Simulation summary

Q: What does DFT-PBEsol give for the (100) surface of MnFeNi2 (space group I-4m2) (7.0 Å film) (remark: not the ground state)?
A: The surface energy is 2.61 J/m2.

Q: What does SevenNet-l3i5 (machine-learned potential) give for the (110) surface of Ti2MnCo (space group P4/mmm) (4.2 Å film)?
A: The surface energy is 2.01 J/m2.

Q: What does DFT (LDA) give for the (010) orthorhombic FeNiB2 surface (space group Pmn21, #31) (5.2 Å thick layer) (remark: doubtful: it includes the strain energy of another functional's geometry)?
A: The surface energy is 2.98 J/m2.

Task: estimate the DFT-PBE result for the (110) surface of Ta2NbRu3 (space group P4/mmm) (6.5 Å film).
Answer: surface energy 2.29 J/m2

Task: estimate the revPBE result for the (0001) surface of C40 TaSi2 (space group P6422) (6.6 Å film) (remark: doubtful: it includes the strain energy of another functional's geometry).
Answer: surface energy 2.18 J/m2

Task: estimate the DFT-PBE result for the (11-20) hexagonal Ba2ScCAs surface (space group P-6m2, #187) (6.3 Å thick layer).
Answer: surface energy 0.29 J/m2

Q: What does DFT-PBE give for the (010) monoclinic RbKLa2Te4 surface (space group C2/m, #12) (4.7 Å thick layer)?
A: The surface energy is 0.34 J/m2.

Task: estimate the WC result for the (110) rock-salt TiN surface (space group Fm-3m, #225) (5.9 Å thick layer) (remark: doubtful: it includes the strain energy of another functional's geometry).
Answer: surface energy 3.18 J/m2